DFT results

AgCa$_3$Mg$_2$ (P4/mmm), (110) slab, 7.9 Å thick film by r²SCAN+D3(BJ) -> DOS within ~0.2 eV of E$_F$ 0.835 states/eV per atom
Mo$_2$O$_7$Y$_2$ pyrochlore, Sr$_{\mathrm{Y}}$ defect, on 1 of 8 sublattice sites by r²SCAN -> DOS within ~0.4 eV of E$_F$ 0.235 states/eV per atom, spin polarisation near the Fermi level 99.94 %, total spin moment per cell 15 μB, largest on-site spin moment 1.309 μB
Co$_3$Fe$_2$Ir$_7$ (Cmmm) by PBEsol -> cell volume per atom 13 A^3/atom
GeO$_4$Ti (C2/m) by r²SCAN -> cell volume per atom 11 A^3/atom